- interstitial Cu at the Σ19 (331)[1-10] symmetric tilt grain boundary in diamond-cubic Si, in charge state +1, with 0.97 nm² of boundary area per solute atom: DFT (r2SCAN) (remark: not checked against measurements; no finite-size charge correction) segregation energy from an interstitial site in bulk Si (negative if bound) (most stable site) -0.22 eV